Calculated properties

Compound  Symmetry  System  Method  Remark  Result
low-density a-InGaZnO4 (ρ = 4.75 g/cm³)  -  Zn atom (bonded to 4 O; 2.90 Å from the defect) at interstitial H (charge +1; as a hydroxyl; nearest metals Zn at 2.4 Å, In at 2.5 Å, Zn at 2.8 Å, Zn at 2.9 Å and Ga at 3.2 Å)  r2SCAN meta-GGA  such values missed their lab check; a learned potential made the glass; includes a lasting rearrangement of the glass  quadrupole coupling C_Q of ⁶⁷Zn -19.7 MHz; field-gradient asymmetry η 0.82
gas-phase DI channel e⁻ + TeH(SH) → 2e⁻ + Te(SH)⁺ + H  -  -  CCSD(T)//ωB97X-D3(BJ)  not checked against measurements; a ground state's spin is unsure  thermochemical threshold energy at 0 K 11.09 eV
Ar–Cr pair (neutral atoms, isolated)  -  lowest-energy state found, ratio of the interatomic potential to the unscreened nuclear repulsion  scalar-relativistic r²SCAN  not checked against measurements  screening function (1.8 Å apart) 0.00109; screening function (2 Å apart) 0.000559; screening function (2.2 Å apart) 0.000296; screening function (2.4 Å apart) 0.000164; screening function (2.6 Å apart) 9.38e-05; screening function (2.8 Å apart) 5.41e-05
adsorbed HCHO on clean anatase-TiO2(101)  -  molecular adsorption, coverage 0.86 nm⁻²  ωB97M-V//r²SCAN+rVV10  -  adsorption energy (negative if bound) -0.94 eV
polar Pca2₁ orthorhombic ZrO2  -  (001) film, 0% biaxial strain, homogeneous switching via the tetragonal phase  r²SCAN+rVV10  -  volume per cation site (at the transition state) 34.00 Å³; calculated band gap (at the transition state) 4.73 eV
5-layer stack of WS2 in AbA BcB CaC AcA CbC stacking  -  stacking sequence read from the bottom up, capital letters denote anions  r²SCAN+rVV10  not checked against measurements  interlayer binding energy (per interface) 22.42 meV/Å²; electrostatic potential step (vacuum above minus below) -163.2 mV; out-of-plane 2D polarization (positive upward) -1.445 pC/m
a single Au adatom on Ru(0001)  -  -  r²SCAN+rVV10  the program warned about an electronic state  distance to the nearest Ru atom (at the easiest hop's saddle) 2.61 Å; height above the clean surface's outermost atom (at the easiest hop's saddle) 2.20 Å; Bader charge (at the easiest hop's saddle) -0.27 e; magnitude of its Hirshfeld spin moment (at the easiest hop's saddle) 0.00 μB
SiOCH, modeled as methylated amorphous SiO2 with 2.8 Si-CH3 and 1.4 OH per nm²  -  reaction O-H* + acetone → O-(acetone·H)*, 1.45 nm² slab cell, gas phase at 10 Pa  transition-state theory on r²SCAN+rVV10  this method missed its lab check on sticking probabilities; one patch of a glass that a learned potential made; the slab may have a lower form  Arrhenius activation energy of the reaction from the adsorbed state (250 °C) 1.78 eV; log10 of the prefactor of the reaction from the adsorbed state in s⁻¹ (250 °C) 12.0; log10 of the rate constant of the reaction from the adsorbed state in s⁻¹ (250 °C) -5.1; log10 of the reverse rate constant in s⁻¹ (250 °C) 0.6; log10 of the forward rate per site in s⁻¹, ignoring the reverse reaction (250 °C) -10.4
cobalt disilicide  Fm-3m, #225  cubic fluorite, constant equitriaxial tension of 2 GPa plus stretching along [100], other σ components relaxed, Δσ and Δε taken from the equitriaxial state  DFT (PBEsol)  past the first instability in r2SCAN  true tensile stress (at 30% tensile strain) 30.0 GPa; true tensile stress (at 32.5% tensile strain) 32.1 GPa; true tensile stress (at 35% tensile strain) 33.9 GPa; true tensile stress (at 37.5% tensile strain) 35.3 GPa; true tensile stress (at 40% tensile strain) 36.4 GPa; true tensile stress (at 42.5% tensile strain) 37.3 GPa
Al(CH3)F2(ads) → AlF2(ads) + CH3(ads) on W(110)  -  -  harmonic transition-state theory on RPBE//rev-vdW-DF2  no saddle, as the path falls straight to the products  log10 of the forward rate constant in s⁻¹ (200 °C) 11.4; log10 of the forward rate constant in s⁻¹ (300 °C) 11.5; log10 of the forward rate constant in s⁻¹ (400 °C) 11.6; log10 of the backward rate constant in s⁻¹ (300 °C, per site at unit coverages) 9.5; log10 of the reaction probability per collision from the gas (300 °C) 0.0
gaseous SiMe(OEt)  -  name: ethoxo(methyl)silicon  ωB97M-V//ωB97X-D3(BJ)  not checked against measurements; more diffuse functions might bind the anion more; the ion is at best metastable  adiabatic electron affinity -0.01 eV; anion vertical detachment energy 0.12 eV
dissociative ionization of gaseous IrH(PF3) to IrH⁺ + PF3 + 2e⁻ by electron impact  -  -  r²SCAN-D4//ωB97X-D3(BJ)  not checked against measurements; includes a large, rough spin-orbit shift  thermochemical threshold energy at 0 K 11.35 eV
CH3NC(CH2)NCH3_ad → CH3NC(CH2)NCH2_ad + H_ad on RhSi(011) (MnP-type, Si-terminated, axes b < a < c)  -  -  optB88-vdW//rev-vdW-DF2  not checked against measurements  reaction energy (each species adsorbed separately) 0.52 eV
gaseous TiCl2(NH2)2⁺  -  doublet, cation of: diamidodichlorotitanium  ωB97X-D3(BJ)  -  N-Ti-N angle 93 degrees
H-covered Si0.5Ge0.5(100)-(2×1) in which both atoms of every dimer carry one H each  -  PCl3 adsorbed, cell footprint 1.22 nm²  r²SCAN+rVV10  one random arrangement of the alloy  change in the cell's dipole moment on adsorption (positive if its positive end points outward) -0.10 e Å; zero-point correction to the adsorption energy 0.01 eV; harmonic entropy of adsorption (250 °C, 1 bar) -148 J/(mol K)
gas-phase dissociative ionization e⁻ + Hf(OEt) → Hf⁺ + OEt + 2 e⁻  -  -  PBE0-D3(BJ)//ωB97X-D3(BJ)  not checked against measurements; an atom's spin-orbit lowering may be too small; a structure keeps a stray imaginary mode  thermochemical threshold energy at 0 K 11.64 eV